Computed values

1. low-density amorphous InGaZnO₄ (5.24 g/cm³), O atom (neighbours Ga at 1.85 Å (which has 4 O), Ga at 1.85 Å (3 O), In at 2.25 Å (6 O), In at 2.47 Å (6 O); 2.79 Å from the defect) at an O vacancy holding two H (charge 0; as two H on metals; the missing O was bonded to 2 Ga and 1 Zn; nearest metals Ga at 1.9 Å, Zn at 2.1 Å, Ga at 2.2 Å, In at 3.4 Å and Ga at 3.7 Å): HSE06 ΔSCF on r2SCAN geometries (remark: not checked against measurements; a learned potential made the glass) core-level O 1s binding-energy shift (relative to its element's mean in the defect-free film) 0.13 eV